Calculated properties

formula	space group	theory	V/N [Å³/atom]
triclinic C12H12Br2Cl2AuN2	P-1	HSE06+D3(BJ)	12.3